DFT results

When an In atom (neighbours O at 2.08, 2.08, 2.09, 2.21 and 2.25 Å; nearest metal In at 3.14 Å; 2.89 Å from the defect) at interstitial H (charge +1; as a hydroxyl; nearest metals Zn at 2.4 Å, In at 2.6 Å, Zn at 2.8 Å, In at 2.9 Å and In at 2.9 Å) in amorphous indium zinc oxide with an atomic In:Zn ratio of 2:1 is calculated with r²SCAN (remark: such values missed their lab check, which had only other elements; a learned potential made the glass), the nuclear quadrupole interaction constant C_Q(¹¹⁵In) is 309 MHz and the asymmetry η_Q of the quadrupole coupling tensor is 0.27. When an In atom (bonded to 6 O; to 5 O without the defect; 3.23 Å from the defect) at interstitial H (charge -1; as a hydroxyl; nearest metals In at 2.5 Å, In at 2.5 Å, In at 2.6 Å, In at 2.8 Å and In at 3.2 Å) in amorphous indium gallium oxide with an atomic In:Ga ratio of 3:1 is calculated with LAK on r2SCAN geometries (remark: such values missed their lab check, which had only other elements; a learned potential made the glass; metals trap two of the electrons, and in HSE06 such forms are almost never as stable as charge +1; includes a lasting rearrangement of the glass), the nuclear quadrupole interaction constant C_Q(¹¹⁵In) is -154 MHz. When an In atom (bonded to 6 O at 2.09 to 2.28 Å) in non-crystalline In–Ga–Zn oxide with [In]:[Ga]:[Zn] = 10:1:1 (defect-free, quenched sample 7) is calculated with r²SCAN (remark: such values missed their lab check, which had only other elements; a learned potential made the glass), the nuclear quadrupole interaction constant C_Q(¹¹⁵In) is -191 MHz and the asymmetry η_Q of the quadrupole coupling tensor is 0.76. We ran LAK on r2SCAN geometries on an In atom (bonded to 6 O; 2.60 Å from the defect) at interstitial H (charge -1; as a hydroxyl; nearest metals In at 2.6 Å, In at 2.6 Å, Ga at 2.7 Å, In at 2.7 Å and Ga at 3.0 Å) in non-crystalline In–Ga–Zn oxide with [In]:[Ga]:[Zn] = 3:2:1 (remark: such values missed their lab check, which had only other elements; a learned potential made the glass; it may ionize in a larger cell; metals trap two of the electrons, and in HSE06 such forms are almost never as stable as charge +1) and found that its nuclear quadrupole interaction constant C_Q(¹¹⁵In) is 196 MHz. We ran LAK on r2SCAN geometries on an In atom (bonded to 5 O; 2.78 Å from the defect) at an O vacancy (charge +2; the missing O was bonded to 4 In; nearest metals In at 2.6 Å, In at 2.7 Å, In at 2.7 Å, In at 2.8 Å and Zn at 3.4 Å) in amorphous indium zinc oxide with an atomic In:Zn ratio of 1:1 (remark: such values missed their lab check, which had only other elements; a learned potential made the glass; includes a lasting rearrangement of the glass; the sign means little, as η is near 1) and found that its nuclear quadrupole interaction constant C_Q(¹¹⁵In) is 160 MHz. We ran LAK on r2SCAN geometries on an In atom (bonded to 5 O; 2.44 Å from the defect) at interstitial H (charge +1; as a hydroxyl; nearest metals Ga at 2.3 Å, In at 2.4 Å, In at 2.6 Å, Ga at 2.7 Å and In at 2.9 Å) in amorphous indium gallium oxide with an atomic In:Ga ratio of 1:2 (remark: such values missed their lab check, which had only other elements; a learned potential made the glass) and found that its nuclear quadrupole interaction constant C_Q(¹¹⁵In) is -185 MHz. We ran LAK on r2SCAN geometries on an In atom (bonded to 6 O; 2.69 Å from the defect) at interstitial H (charge +1; as a hydroxyl; nearest metals In at 2.4 Å, In at 2.7 Å, In at 2.7 Å, In at 2.8 Å and In at 2.8 Å) in a-In2O3 (remark: such values missed their lab check, which had only other elements; a learned potential made the glass) and found that its nuclear quadrupole interaction constant C_Q(¹¹⁵In) is -172 MHz. When an In atom (bonded to 6 O; 3.31 Å from the defect) at interstitial H (charge -1; as H on metal; nearest metals Zn at 1.6 Å, In at 1.9 Å, In at 3.1 Å, In at 3.3 Å and Zn at 3.5 Å) in amorphous In-Ga-Zn oxide (In:Ga:Zn = 2:1:3) is calculated with r²SCAN (remark: such values missed their lab check, which had only other elements; a learned potential made the glass; usually not the lowest form at this charge), the nuclear quadrupole interaction constant C_Q(¹¹⁵In) is 222 MHz and the asymmetry η_Q of the quadrupole coupling tensor is 0.35. We ran LAK on r2SCAN geometries on an In atom (bonded to 5 O; to 6 O without the defect; 2.17 Å from the defect) at an O vacancy with one H 3.5 Å away (charge -1; as H on metal; the missing O was bonded to 3 In and 1 Ga; the metals nearest to the vacant site are In at 1.6 Å, In at 1.8 Å, In at 2.2 Å, Zn at 3.5 Å and Ga at 3.6 Å) in a-InGaZnO4 (remark: such values missed their lab check, which had only other elements; a learned potential made the glass; metals trap two of the electrons, and in HSE06 such forms are almost never as stable as charge +1) and found that its nuclear quadrupole interaction constant C_Q(¹¹⁵In) is -154 MHz. When an In atom (bonded to 4 O and 1 H; to 5 O without the defect; 1.84 Å from the defect) at an O vacancy holding two H (charge 0; as two H on metals; the missing O was bonded to 2 In and 1 Zn; nearest metals Zn at 1.8 Å, In at 1.9 Å, In at 2.4 Å, In at 3.1 Å and Zn at 3.6 Å) in amorphous indium zinc oxide with an atomic In:Zn ratio of 1:2 is calculated with HSE06 on r2SCAN geometries (remark: such values missed their lab check, which had only other elements; a learned potential made the glass), the nuclear quadrupole interaction constant C_Q(¹¹⁵In) is -208 MHz. When an In atom (bonded to 4 O; 3.47 Å from the defect) at an O vacancy holding two H (charge 0; as two H on metals; the missing O was bonded to 3 In; nearest metals In at 1.8 Å, In at 2.2 Å, In at 2.3 Å, In at 3.1 Å and In at 3.3 Å) in amorphous indium zinc oxide with an atomic In:Zn ratio of 5:1 is calculated with HSE06 on r2SCAN geometries (remark: such values missed their lab check, which had only other elements; a learned potential made the glass; includes a lasting rearrangement of the glass), the nuclear quadrupole interaction constant C_Q(¹¹⁵In) is -268 MHz. We ran r²SCAN on an In atom (bonded to 6 O; 2.76 Å from the defect) at interstitial H (charge +1; as a hydroxyl; nearest metals In at 2.5 Å, In at 2.5 Å, In at 2.8 Å, In at 3.0 Å and In at 3.1 Å) in amorphous indium gallium oxide with an atomic In:Ga ratio of 2:1 (remark: such values missed their lab check, which had only other elements; a learned potential made the glass; the sign means little, as η is near 1) and found that its nuclear quadrupole interaction constant C_Q(¹¹⁵In) is 277 MHz and its asymmetry η_Q of the quadrupole coupling tensor is 0.90. We ran LAK on r2SCAN geometries on an In atom (bonded to 5 O; to 6 O without the defect; 2.12 Å from the defect) at an O vacancy (charge +2; the missing O was bonded to 4 In; nearest metals In at 2.1 Å, In at 2.2 Å, In at 2.2 Å, In at 2.2 Å and Ga at 3.4 Å) in amorphous indium gallium oxide with an atomic In:Ga ratio of 1:1 (remark: such values missed their lab check, which had only other elements; a learned potential made the glass) and found that its nuclear quadrupole interaction constant C_Q(¹¹⁵In) is -251 MHz. We ran r²SCAN on an In atom (bonded to 6 O at 2.08 to 2.35 Å) in non-crystalline In–Ga–Zn oxide with [In]:[Ga]:[Zn] = 5:1:6 (defect-free, quenched sample 7) (remark: such values missed their lab check, which had only other elements; a learned potential made the glass) and found that its nuclear quadrupole interaction constant C_Q(¹¹⁵In) is -199 MHz and its asymmetry η_Q of the quadrupole coupling tensor is 0.40. We ran LAK on r2SCAN geometries on an In atom (bonded to 6 O; 3.84 Å from the defect) at an O vacancy holding two H (charge 0; as two H on metals; the missing O was bonded to 2 In and 2 Zn; nearest metals Zn at 2.1 Å, Zn at 2.1 Å, In at 2.2 Å, In at 2.8 Å and Zn at 3.2 Å) in amorphous indium zinc oxide with an atomic In:Zn ratio of 1:5 (remark: such values missed their lab check, which had only other elements; a learned potential made the glass) and found that its nuclear quadrupole interaction constant C_Q(¹¹⁵In) is -341 MHz. We ran r²SCAN on an In atom (neighbours O at 2.08, 2.15, 2.16, 2.23 and 2.30 Å; H at 1.97 Å; nearest metal Ga at 3.06 Å; 1.97 Å from the defect) at an O vacancy holding one H (charge +1; as H on metal; the missing O was bonded to 3 In; nearest metals In at 2.0 Å, In at 2.1 Å, In at 2.3 Å, Zn at 2.8 Å and Ga at 3.3 Å) in non-crystalline In–Ga–Zn oxide with [In]:[Ga]:[Zn] = 3:1:1 (remark: such values missed their lab check, which had only other elements; a learned potential made the glass; includes a lasting rearrangement of the glass) and found that its nuclear quadrupole interaction constant C_Q(¹¹⁵In) is 129 MHz and its asymmetry η_Q of the quadrupole coupling tensor is 0.38. We ran HSE06 on r2SCAN geometries on an In atom (bonded to 6 O; to 5 O without the defect; 3.64 Å from the defect) at an O vacancy with one H 2.6 Å away (charge -1; as H on metal; the missing O was bonded to 1 In, 1 Ga and 2 Zn; the metals nearest to the vacant site are Ga at 1.6 Å, In at 1.7 Å, Zn at 2.2 Å, Zn at 2.3 Å and Zn at 3.6 Å) in amorphous In-Ga-Zn oxide (In:Ga:Zn = 2:1:1) (remark: such values missed their lab check, which had only other elements; a learned potential made the glass; metals trap two of the electrons, and in HSE06 such forms are almost never as stable as charge +1) and found that its nuclear quadrupole interaction constant C_Q(¹¹⁵In) is 306 MHz. When an In atom (bonded to 6 O; 3.80 Å from the defect) at an O vacancy (charge 0; the missing O was bonded to 3 Ga; nearest metals Ga at 1.5 Å, Ga at 2.0 Å, Ga at 2.1 Å, In at 3.5 Å and Ga at 3.7 Å) in amorphous indium gallium oxide with an atomic In:Ga ratio of 1:5 is calculated with r²SCAN (remark: such values missed their lab check, which had only other elements; a learned potential made the glass), the nuclear quadrupole interaction constant C_Q(¹¹⁵In) is 253 MHz and the asymmetry η_Q of the quadrupole coupling tensor is 0.88. When an In atom (bonded to 6 O and 1 H; to 6 O without the defect; 1.86 Å from the defect) at interstitial H (charge -1; as H on metal; nearest metals Zn at 1.7 Å, In at 1.9 Å, Zn at 2.2 Å, In at 2.5 Å and Zn at 2.9 Å) in amorphous In-Zn oxide (In:Zn = 1:3) is calculated with r²SCAN (remark: such values missed their lab check, which had only other elements; a learned potential made the glass; usually not the lowest form at this charge), the nuclear quadrupole interaction constant C_Q(¹¹⁵In) is 209 MHz and the asymmetry η_Q of the quadrupole coupling tensor is 0.52. We ran HSE06 on r2SCAN geometries on an In atom (with a share of the trapped electrons; neighbours O at 2.16, 2.27, 2.27 and 2.36 Å; nearest metal In at 3.04 Å; 1.6 Å from the defect) at an O vacancy with one H 2.3 Å away (charge -1; as H on metal; the missing O was bonded to 2 In and 1 Zn; the metals nearest to the vacant site are In at 1.6 Å, In at 1.8 Å, Zn at 2.3 Å, Zn at 2.8 Å and Zn at 3.3 Å) in amorphous In-Ga-Zn oxide (In:Ga:Zn = 2:1:2) (remark: such values missed their lab check, which had only other elements; a learned potential made the glass; metals trap two of the electrons, and in HSE06 such forms are almost never as stable as charge +1) and found that its nuclear quadrupole interaction constant C_Q(¹¹⁵In) is -157 MHz and its asymmetry η_Q of the quadrupole coupling tensor is 0.48. We ran LAK on r2SCAN geometries on an In atom (bonded to 5 O; 2.72 Å from the defect) at interstitial H (charge -1; as a hydroxyl; nearest metals Zn at 2.5 Å, Zn at 2.6 Å, Zn at 2.6 Å, Zn at 2.6 Å and In at 2.7 Å) in non-crystalline In–Ga–Zn oxide with [In]:[Ga]:[Zn] = 1:1:2 (remark: such values missed their lab check, which had only other elements; a learned potential made the glass; it may ionize in a larger cell; metals trap two of the electrons, and in HSE06 such forms are almost never as stable as charge +1; includes a lasting rearrangement of the glass) and found that its nuclear quadrupole interaction constant C_Q(¹¹⁵In) is 249 MHz. When an In atom (bonded to 5 O; 2.89 Å from the defect) at interstitial H (charge +1; as a hydroxyl; nearest metals Ga at 2.3 Å, In at 2.6 Å, In at 2.7 Å, In at 2.9 Å and In at 2.9 Å) in non-crystalline In–Ga–Zn oxide with [In]:[Ga]:[Zn] = 2:3:1 is calculated with LAK on r2SCAN geometries (remark: such values missed their lab check, which had only other elements; a learned potential made the glass), the nuclear quadrupole interaction constant C_Q(¹¹⁵In) is 213 MHz. We ran HSE06 on r2SCAN geometries on an In atom (bonded to 7 O at 2.07 to 2.50 Å) in non-crystalline In–Ga–Zn oxide with [In]:[Ga]:[Zn] = 1:4:1 (defect-free, quenched sample 5) (remark: such values missed their lab check, which had only other elements; a learned potential made the glass) and found that its nuclear quadrupole interaction constant C_Q(¹¹⁵In) is 192 MHz.